Calculated properties

Formula & System & Theory & Remark & Result \\
\hline
a-In–Ga–Zn–O with cation ratio In:Ga:Zn = 1:3:6 & metal atom (of those within 4 Å) whose 1s level changes most at interstitial H (charge +1) & LAK on r²SCAN geometries & such values missed their lab check; a learned potential made the glass; some sites aren't minima in HSE06; some sites include a lasting rearrangement of the glass & size of the quadrupole coupling C_Q of ⁶⁷Zn (mean over 22 sites where that is Zn) 30.3 MHz; size of the quadrupole coupling C_Q of ⁶⁷Zn (lowest of 22 sites where that is Zn) 2.5 MHz; size of the quadrupole coupling C_Q of ⁶⁷Zn (highest of 22 sites where that is Zn) 56.0 MHz; scatter (1σ) of the size of the quadrupole coupling C_Q of ⁶⁷Zn (over 22 sites where that is Zn) 14.6 MHz; size of the quadrupole coupling C_Q of ⁶⁷Zn (mean over the 4 sites where it's bonded to 3 O) 54.7 MHz; size of the quadrupole coupling C_Q of ⁶⁷Zn (mean over the 15 sites where it's bonded to 4 O) 26.8 MHz \\
a-GaZnO (Ga:Zn = 5:1) & metal atom (of those within 4 Å) whose 1s level changes most at an O vacancy (charge +2) & HSE06 on r²SCAN geometries & such values missed their lab check; a learned potential made the glass; most sites include a lasting rearrangement of the glass & size of the quadrupole coupling C_Q of ⁶⁷Zn (mean over 7 sites where that is Zn) 30.7 MHz; size of the quadrupole coupling C_Q of ⁶⁷Zn (lowest of 7 sites where that is Zn) 17.8 MHz; size of the quadrupole coupling C_Q of ⁶⁷Zn (highest of 7 sites where that is Zn) 48.1 MHz; scatter (1σ) of the size of the quadrupole coupling C_Q of ⁶⁷Zn (over 7 sites where that is Zn) 13.4 MHz \\
amorphous InGaZnO$_{4}$ quenched at 3 K/ps & metal with a share of the trapped electrons at an O vacancy holding one H (charge -1; with two electrons trapped on metals) & HSE06 on r²SCAN geometries & such values missed their lab check; a learned potential made the glass; most sites may ionize in a larger cell; most sites are probably less stable than at charge +1 & size of the quadrupole coupling C_Q of ⁶⁷Zn (mean over 9 sites where that is Zn) 22.3 MHz; size of the quadrupole coupling C_Q of ⁶⁷Zn (lowest of 9 sites where that is Zn) 14.5 MHz; size of the quadrupole coupling C_Q of ⁶⁷Zn (highest of 9 sites where that is Zn) 30.8 MHz; scatter (1σ) of the size of the quadrupole coupling C_Q of ⁶⁷Zn (over 9 sites where that is Zn) 5.1 MHz \\
a-In–Ga–Zn–O with cation ratio In:Ga:Zn = 1:2:1 & nearest metal to an H on metal at interstitial H (charge -1) & HSE06 on r²SCAN geometries & such values missed their lab check; a learned potential made the glass; most sites include a lasting rearrangement of the glass; most sites probably have a lower form & size of the quadrupole coupling C_Q of ⁶⁷Zn (mean over 12 sites where that is Zn) 23.6 MHz; size of the quadrupole coupling C_Q of ⁶⁷Zn (lowest of 12 sites where that is Zn) 11.5 MHz; size of the quadrupole coupling C_Q of ⁶⁷Zn (highest of 12 sites where that is Zn) 37.0 MHz; scatter (1σ) of the size of the quadrupole coupling C_Q of ⁶⁷Zn (over 12 sites where that is Zn) 7.8 MHz; size of the quadrupole coupling C_Q of ⁶⁷Zn (mean over the 9 sites where it's bonded to 3 O and 1 H) 24.2 MHz; size of the quadrupole coupling C_Q of ⁶⁷Zn (mean over the 3 sites where it's bonded to 4 O and 1 H) 21.8 MHz \\
a-GaZnO (Ga:Zn = 1:1) & metal with a share of the trapped electrons at interstitial H (charge -1; with two electrons trapped on metals) & LAK on r²SCAN geometries & such values missed their lab check; a learned potential made the glass; some sites may ionize in a larger cell; most sites include a lasting rearrangement of the glass & size of the quadrupole coupling C_Q of ⁶⁷Zn (mean over 27 sites where that is Zn) 27.7 MHz; size of the quadrupole coupling C_Q of ⁶⁷Zn (lowest of 27 sites where that is Zn) 13.1 MHz; size of the quadrupole coupling C_Q of ⁶⁷Zn (highest of 27 sites where that is Zn) 47.8 MHz; scatter (1σ) of the size of the quadrupole coupling C_Q of ⁶⁷Zn (over 27 sites where that is Zn) 10.5 MHz; size of the quadrupole coupling C_Q of ⁶⁷Zn (mean over the 5 sites where it's bonded to 2 O) 43.9 MHz; size of the quadrupole coupling C_Q of ⁶⁷Zn (mean over the 22 sites where it's bonded to 3 O) 24.0 MHz \\
amorphous In-Zn oxide (In:Zn = 1:1) & metal with a share of the trapped electrons at an O vacancy (charge 0) & LAK on r²SCAN geometries & such values missed their lab check; a learned potential made the glass; some sites may ionize in a larger cell; some sites include a lasting rearrangement of the glass & size of the quadrupole coupling C_Q of ⁶⁷Zn (mean over 10 sites where that is Zn) 26.9 MHz; size of the quadrupole coupling C_Q of ⁶⁷Zn (lowest of 10 sites where that is Zn) 4.2 MHz; size of the quadrupole coupling C_Q of ⁶⁷Zn (highest of 10 sites where that is Zn) 55.8 MHz; scatter (1σ) of the size of the quadrupole coupling C_Q of ⁶⁷Zn (over 10 sites where that is Zn) 16.4 MHz \\